Calculated properties

Within DFT-r2SCAN, Sc3Se4 (space group Cmmm) is found to have a V/N of 22.8 Å3/atom.
Within r²SCAN with HSE06 band edges, barium at the rubidium position in LuRbO2 (space group R-3m, no. 166) (remark: further charges may be stable) is found to have an unpaired-electron count n_unp at a net charge of +1 of 0.00 and an unpaired-electron count n_unp at a net charge of 0 of 1.
The (1 1 0) facet of CaO2 (space group C2/c, no. 15) (CaO-terminated, with 2 O beneath, from the bulk band edges) was studied in DFT-HSE06, where its electron affinity (EA) equals 0.00 eV.
Within DFT-r2SCAN, the (0 0 1) facet of alpha-cristobalite GeO2 (O-terminated, with Ge beneath) is found to have a surface energy of 1.68 J m⁻².
The (0 0 1) facet of CoY2F8 (space group C2/m, no. 12) (terminated by half a layer of Co, with F beneath, from the bulk band edges) was studied in r²SCAN+U, where its electron affinity (EA) equals 3.67 eV.
A gallium vacancy in beta-Ga2O3 was studied in DFT-HSE06 (remark: the host may rearrange around v_Ga(-2); v_Ga can rearrange into a lower defect), where its μ_spin(q = -2) equals 1 μ_B.
A boron vacancy in wurtzite BN (at the allowed chemical potentials that minimize its formation energy) was studied in r²SCAN with HSE06 band edges, where its formation energy E_f of the defect with charge +3 for a Fermi level at the top of the valence band equals 5.05 eV, its formation energy E_f of the defect with charge -2 for a Fermi level at the top of the valence band equals 11.18 eV and its formation energy E_f of the defect with charge -3 for a Fermi level at the top of the valence band equals 14.88 eV.
Lithium at the cadmium position in ordered Cd0.75Zn0.25Te (space group I-42m, no. 121) (Wyckoff site 2a, (x, y, z) = (0, 0, 0), atomic chemical potentials minimizing the defect formation energy) was studied in r²SCAN+rVV10 with HSE06 band edges, where its formation energy E_f of the defect with charge 0 for a Fermi level at the top of the valence band equals 0.88 eV and its formation energy E_f of the defect with charge -1 for a Fermi level at the top of the valence band equals 0.94 eV.